- rhombohedral Ca5Pd3Sb2 (R-3m): r²SCAN+rVV10 width of the energy window containing the central 80% of the filled palladium d-orbital weight 1.51 eV